PBE+D4 predicts that GaAlAsSb in P3m1 (+2% biaxial strain in the (0001) plane, other dimensions held) has a calculated band gap of 0.15 eV.
GW (G0W0@PBEsol) gives Ga4P3As in P-4m2 (-0.8% biaxial strain in the (001) plane) a calculated band gap of 1.77 eV. As measured, GaP0.75As0.25 (alloy, F-43m) has a band gap of 2.12 eV (300 K, indirect, single-crystal epitaxial film, optical measurement).
vdW-DF2 predicts that monoclinic VTi3B4 in Pm, no. 6 has a calculated band gap of 0.00 eV.
optB88-vdW predicts that monoclinic ordered W0.5Mo0.5O3 in Pm, no. 6 (under biaxial strain of +3.6% in the (001) plane) has a calculated band gap of 1.75 eV.
vdW-DF-cx predicts that tetragonal Ta2BaLi2O7 in I4/mmm, no. 139 ([110] axis strained uniaxially by -1.5%) has a calculated band gap of 2.10 eV.
vdW-DF gives TiCoRu3Si10 in R3m a calculated band gap of 0.00 eV.
PBEsol+D3(BJ) predicts that monoclinic AlCuK4F8 in C2/m, no. 12 ((001) plane strained biaxially by -3%, remaining dimensions unchanged) has a calculated band gap of 1.36 eV.
PW91 predicts that tetragonal ordered Mg0.8Cd0.2O in I4/mmm, no. 139 has a calculated band gap of 1.51 eV.
HSE06@PBE gives cubic ordered Si0.25Ge0.75C in P-43m, no. 215 (under biaxial strain of +1.5% in the (111) plane) a calculated band gap of 2.41 eV.
GW (G0W0@PBE) gives 2H delafossite AlCuO2 a calculated band gap of 2.92 eV.
LDA (VWN) predicts that cubic InAgAuPd in F-43m, no. 216 has a calculated band gap of 0.00 eV.
DFT (PBE) predicts that tetragonal Ge2ZrTiO8 in P-42m, no. 111 has a calculated band gap of 1.42 eV.
optB88-vdW gives W2SSe3 in P2/m (-1% biaxial strain in the (001) plane) a calculated band gap of 1.00 eV.
HSE06@PBE gives GaAlN2 in P3m1 (P3m1 order with 12% unlike pairs) a calculated band gap of 3.54 eV.
DFT-LDA predicts that orthorhombic Al2ScYN4 in Pmm2, no. 25 has a calculated band gap of 0.67 eV.
DFT-LDA predicts that rhombohedral GeSb2S2Te2 in R3m, no. 160 (under biaxial strain of +2% in the (0001) plane) has a calculated band gap of 0.45 eV.